Computed values

ZrSiO4 in I41/amd, interstitial Na by DD-RSH-CAM (remark: a lower state may be missing; the carriers may be the host's own; a further charge may be stable; this method missed its lab check) → highest stable charge 1 e, lowest stable charge 0.00 e
Si<sub>2</sub>H<sub>6</sub> on Si-terminated C54 TiSi<sub>2</sub>(111) with preadsorbed N(CH<sub>3</sub>)<sub>2</sub> (3.7 nm⁻²), 1.36 nm² surface supercell by RPBE//rev-vdW-DF2 (remark: the same calculation in rev-vdW-DF2 missed its lab check on clean surfaces; an adsorbed state may be short-lived; it may split as it lands; it binds differently on the clean surface) → change in adsorption energy from the clean surface (positive if weaker) -0.02 eV
SiH<sub>3</sub>Br(a) → SiH<sub>2</sub>Br(a) + H(a) on the Si-terminated (10-12) face of TaSi<sub>2</sub> by rev-vdW-DF2 (remark: not checked against measurements) → reaction energy (each species adsorbed separately) -1.09 eV
dissociation of adsorbed RhF<sub>2</sub> into adsorbed RhF and F on Rh(111) by RPBE//rev-vdW-DF2 (remark: this method puts whole depositions too far uphill) → reaction energy (each species adsorbed separately) 0.10 eV